Calculated properties

crystal; case; theory; remark; result
SiCl(CH3)3 + SiH3 → Si(CH3)3 + SiH3Cl (abstraction, gas phase); -; ωB97X-D3(BJ); -; "Si-Cl distance (reacting bond in the first reactant) 2.08 Å; Si-Cl Mayer bond order (reacting bond in the first reactant) 1.09; Hirshfeld charge on the Si in the first reactant 0.39 e"
a-HfO2 (6.7 OH/nm²); full inhibitor layer of hexafluoroacetylacetone (enol) (bound by Hhfac + OH* → C5HO2F6* + H2O), 1.19 nm² cell, 2.5 molecules per nm²; HSE06-D3(BJ)//r2SCAN+rVV10; "r2SCAN+rVV10 missed its lab check on layers' densities and losses; one patch of a glass that a learned potential made"; "mean reaction energy per molecule -0.70 eV; reaction energy of putting back the most weakly held molecule -0.62 eV"
a 4-atom In cluster on Si(111), with one H on each top Si atom; unreacted with the surface; r2SCAN+rVV10; "this method missed its lab check; a larger cell may hold a lower, longer shape; rests on an intact structure that is metastable against reacting with the surface"; energy of the heaped or upright form less the flat-lying form 0.25 eV
single Ru atom adsorbed on a pseudomorphic Ag bilayer on W(110); -; transition-state theory on PBEsol with r2SCAN+rVV10's prefactor; "not checked against measurements; the adatom is partly embedded, or the surface buckles under it; probably depends on the cell's size; the added element's arrangement is assumed; the prefactor is assumed, and may be tenfold off"; "rate per path of exchange with a surface atom (25 °C) 0.011 s⁻¹; rate per path of exchange with a surface atom (100 °C) 8.4 s⁻¹; rate per path of exchange with a surface atom (250 °C) 17000 s⁻¹; rate per path of exchange with a surface atom (400 °C) 1.2e+06 s⁻¹"